formula, space group, theory, maximum current spin polarization in any direction (electron–phonon scattering only) [%], "abs(mean current spin polarization), e–ph scattering only [%]", ρph(300 K) along the most conductive axis [μΩ-cm]
orthorhombic FeIr5, "Cmmm, No. 65", PBEsol, 0.00, 0.00, 17.19
monoclinic Fe3Sn4, "C2/m, No. 12", PBEsol, 0.00, 0.00, 34.78
tetragonal GdRuSn, "P4/nmm, No. 129", PBEsol, 0.00, 0.00, 61.28
MnCo2Al4, R-3m, PBEsol, 0.00, 0.00, 10.93
tetragonal As2Ca2MnO2Zn2, "I4/mmm, No. 139", PBEsol, 0.00, 0.00, 113.38
full-Heusler Fe2MnSi, -, PBEsol, 0.00, 0.00, 65.37
tetragonal InSc, "P4/mmm, No. 123", PBEsol, 0.00, 0.00, 21.54
tetragonal Ga2Mn, "P4/mmm, No. 123", PBEsol, 0.00, 0.00, 25.33